Simulation summary

formula, system, method, remark, result
(101)-oriented α-cristobalite SiO2 with a single-silanol surface concentration of 4.9 × 10¹⁴ cm⁻², "C atom (bonded to 3 H and C; one of 3 alike) of intact adsorbed AlEt3, surface coverage 0.61 nm⁻²", r2SCAN ΔSCF on r2SCAN+rVV10 geometries, "its lab check passed, but had no case like this", "core-level C 1s binding energy (from the vacuum level of the adsorbate-free surface, calibrated to one measured line) 289.44 eV"
O(2×1)/Mo(110) with threefold-hollow adsorption at θ_O = 0.5, "C atom (bonded to H and 2 C; one of 5 alike) of intact adsorbed aniline, surface coverage 0.89 nm⁻²", PBEsol ΔSCF on r2SCAN+rVV10 geometries, "its lab check passed, but had no case like this", "core-level C 1s binding energy (from the Fermi level, calibrated to one measured line) 284.42 eV"
bare Cu(111), "C atom (bonded to 2 H, C and Al; one of 2 alike) of intact adsorbed AlEt3, coverage 1.14 per nm²", PBEsol ΔSCF on r2SCAN+rVV10 geometries, "its lab check passed, but had no case like this", "core-level C 1s binding energy (from the Fermi level, calibrated to one measured line) 283.12 eV"
hydroxylated monoclinic HfO2 (-111) facet with 2.3 terminal OH and 2.3 μ-OH groups per nm², "C atom (in C7H11HfN; bonded to H, 2 C and Hf; one of 5 alike) of the adsorbed product of the step O-H* + O-Hf(C5H5)(NMe2)2* → (O)2Hf(C5H5)(NMe2)* + HNMe2 (earlier: HfCp(NMe2)3 binds at O-H and loses NMe2 as HNMe2), surface coverage 0.76 nm⁻²", HSE06 ΔSCF on r2SCAN+rVV10 geometries, "its lab check passed, but had no case like this; the product may have lower forms", "core-level C 1s binding energy (from the vacuum level of the adsorbate-free surface, calibrated to one measured line) 289.58 eV"
pristine (0001) facet of β-phase Si3N4, "C atom (in C2H5O; bonded to 2 H, O and C) of reacted EtOH (split into C2H5O (on Si) and H (on N)), surface coverage 0.67 nm⁻²", PBEsol ΔSCF on r2SCAN+rVV10 geometries, "its lab check passed, but had no case like this; the surface is metastable, as it has a lower form; other products may be lower", "core-level C 1s binding energy (from the vacuum level of the adsorbate-free surface, calibrated to one measured line) 291.32 eV"
gaseous bis(cyclopentadienyl)dihydridotungsten (WCp2H2), "C atom (bonded to H, 2 C and W; one of 10 alike), free molecule", RPBE ΔSCF on r2SCAN+rVV10 geometries, "its lab check passed, but lacked some of these elements", "core-level C 1s binding energy (from the vacuum level, calibrated to one measured line) 290.10 eV; core-level C 1s binding-energy shift (relative to C bonded to 4 H in gaseous CH4) -0.74 eV"
bare Ru(0001), "C atom (in CO; bonded to O, and to 3 Ru of the surface) of reacted tricarbonyl(1,3-cyclohexadiene)ruthenium (split into C8H8O2Ru (on Ru) and CO (on Ru)), coverage 0.99 per nm²", r2SCAN ΔSCF on r2SCAN+rVV10 geometries, "its lab check passed, but had no case like this; other products may be lower", "core-level C 1s binding energy (from the Fermi level, calibrated to one measured line) 285.03 eV"
bare Ir(111), "C atom (bonded to 3 H and N; one of 6 alike) of intact adsorbed HfCp(NMe2)3, coverage 0.98 per nm²", r2SCAN ΔSCF on r2SCAN+rVV10 geometries, "its lab check passed, but had no case like this", "core-level C 1s binding energy (from the Fermi level, calibrated to one measured line) 285.30 eV"
"(OH + H)/Si(100)-(2×1) (one pair per dimer, all OH on one side of the row)", "C atom (in C6H10; bonded to 2 C, and to Si of the surface; one of 2 alike) of reacted 3-hexyne (inserted into a surface Si-Si bond), surface coverage 0.85 nm⁻²", PBEsol ΔSCF on r2SCAN+rVV10 geometries, other products may be lower, "core-level C 1s binding energy (from the vacuum level of the adsorbate-free surface, calibrated to one measured line) 288.28 eV"
gaseous triethoxoaluminium (Al(OEt)3), "C atom (bonded to 2 H, O and C; one of 3 alike), isolated molecule", r2SCAN ΔSCF on r2SCAN+rVV10 geometries, "its lab check passed, but lacked some of these elements", "core-level C 1s binding energy (from the vacuum level, calibrated to one measured line) 292.03 eV; core-level C 1s binding-energy shift (relative to C bonded to 4 H in gaseous CH4) 1.19 eV; initial-state part of the C 1s shift (relative to C bonded to 4 H in gaseous CH4) 1.81 eV; final-state (screening) part of the C 1s shift (relative to C bonded to 4 H in gaseous CH4) -0.62 eV"
bare RuAl(110), "C atom (bonded to 2 H, and to 2 Ru and Al of the surface) of intact adsorbed CH2, coverage 1.00 per nm²", PBEsol ΔSCF on r2SCAN+rVV10 geometries, "its lab check passed, but had no case like this", "core-level C 1s binding energy (from the Fermi level, calibrated to one measured line) 283.30 eV"
hydroxylated α-Al2O3(0001) surface with 15.3 bridging OH groups per nm², "C atom (in C10H14IrO4; bonded to O and 2 C; C-O 1.28 Å, C-C 1.40 to 1.50 Å; one of 2 alike) of the adsorbed product of the step O-H* + Ir(acac)3 → O-Ir(acac)2* + Hacac, surface coverage 0.73 nm⁻²", PBEsol ΔSCF on r2SCAN+rVV10 geometries, "its lab check passed, but had no case like this; the product may have lower forms; less sure, as electrons probably drifted into a level that the hole pulls down", "core-level C 1s binding energy (from the vacuum level of the adsorbate-free surface, calibrated to one measured line) 290.69 eV"